DFT results

We ran optB88-vdW//rev-vdW-DF2 on the reaction Ir(EtCp)(cod)* → Ir(cod)* + (EtCp)* on Ir(211) precovered with 7.7 NH per nm² (1.82 nm² cell, cod: 1,5-cyclooctadiene) (remark: the same calculation in rev-vdW-DF2 missed its lab check on clean surfaces' barriers; the saddle has no imaginary mode on a rigid slab; any barrier to entering the layer is left out; DFT didn't follow the whole path) and found that its transition-state energy referenced to the vapour-phase reactant is -0.20 eV.
We ran RPBE//rev-vdW-DF2 on the reaction Ru(C6H6)(chd)* → Ru(chd)* + C6H6* on Al/Ru-terminated RuAl(110) (chd: 1,3-cyclohexadiene) (remark: the path may rise further; only an estimate, as no saddle converged) and found that its transition-state energy referenced to the vapour-phase reactant is 2.21 eV.
We ran rev-vdW-DF2 on the reaction chd* → cyclo[CH2CHCHCHCHCH]* + H* on Mo(110) precovered with 10.7 F per nm² (1.12 nm² cell, chd: 1,3-cyclohexadiene) (remark: this method missed its lab check on clean surfaces' barriers; the layer has a lower arrangement that the search missed; the layer rearranges into a higher form than its reference, and a lower one may exist; any barrier to entering the layer is left out) and found that its transition-state energy referenced to the vapour-phase reactant is -1.98 eV.
When the SiH3CH3* → CH3* + SiH3* step on a mixed Co/Si-terminated CoSi(100) slab carrying 8.5 co-adsorbed Cl per nm² (in-plane cell area 1.17 nm²) is calculated with r2SCAN+rVV10//rev-vdW-DF2 (remark: the same calculation in rev-vdW-DF2 missed its lab check on clean surfaces' barriers; the saddle has no imaginary mode on a rigid slab; the layer rearranges into a higher form than its reference, and a lower one may exist; the slab's lower magnetic state isn't used), the transition-state energy referenced to the vapour-phase reactant is 2.38 eV.
We ran r2SCAN+rVV10//rev-vdW-DF2 on the transfer of one hydrogen atom from AlH(CH3)2* to the surface, leaving Al(CH3)2*, on Al/Ni-terminated NiAl(110) with Ni preadsorbed at an areal density of 22.4 nm⁻² (in-plane cell area 0.94 nm²) (remark: the same calculation in rev-vdW-DF2 missed its lab check on clean surfaces' barriers; may include the slab's own magnetism) and found that its transition-state energy referenced to the vapour-phase reactant is -3.02 eV and its ΔΔE_TS (covered − clean, each vs. gas phase) is -0.98 eV.
When the reaction Ru(dmpd)2* → Ru(CH3C(CH)CHC(CH2)CH3)(dmpd)* + H* on Ru(0001) precovered with 5.0 H per nm² (1.59 nm² cell, dmpd: 2,4-dimethylpentadienyl) is calculated with rev-vdW-DF2 (remark: this method missed its lab check on clean surfaces' barriers; the search may have missed a lower arrangement of the layer; any barrier to entering the layer is left out), the transition-state energy referenced to the vapour-phase reactant is -1.11 eV.
When CH3CH2OH(ads) → CH2CH2OH(ads) + H(ads) on acetylacetonate-covered Rh(111) (1.9 ligands/nm²) (1.57 nm² cell, acac: acetylacetonate) is calculated with r2SCAN+rVV10//rev-vdW-DF2 (remark: the same calculation in rev-vdW-DF2 missed its lab check on clean surfaces' barriers; any barrier to entering the layer is left out; the slab's lower magnetic state isn't used), the transition-state energy referenced to the vapour-phase reactant is -0.44 eV.
When the elementary step SiCl4* → SiCl3* + Cl* on the Cl-precovered (7.4 per nm²) Si-terminated Mo3Si(110) surface (in-plane cell area 1.35 nm²) is calculated with RPBE//rev-vdW-DF2 (remark: the layer rearranges into a higher form than its reference, and a lower one may exist), the transition-state energy referenced to the vapour-phase reactant is 3.06 eV.